When an O atom (bonded to 1 In, 2 Ga and 1 Zn; 3.99 Å from the defect) at interstitial H (charge +1; as a hydroxyl; nearest metals Zn at 2.4 Å, Zn at 2.4 Å, Zn at 2.4 Å, Ga at 2.4 Å and In at 2.7 Å) in amorphous InGaZnO4 with a low mass density of 5.53 g cm⁻³ is calculated with r²SCAN (remark: such values missed their lab check; a learned potential made the glass), the quadrupole coupling C_Q of ¹⁷O is -2.22 MHz and the field-gradient asymmetry η is 0.45.